Computed values

Within PBEsol on HSE06 geometries, B on Mg's site next to N on O's site in MgO [Fm-3m] (charge +1, spin 1/2, about Cs symmetry, nucleus: Mg with 5 O at 1.99 to 2.18 Å, 1 N at 2.23 Å and 1 B at 2.46 Å, 2.23 Å from the atom with the most spin, mean of 2 alike) (remark: this charge is never the stable one; the isotropic part lacks core polarization) is found to have a ²⁵Mg Fermi contact term a_iso of 0.70 MHz and an anisotropic ²⁵Mg hyperfine coupling constant b (A∥ = a + 2b) of -0.59 MHz.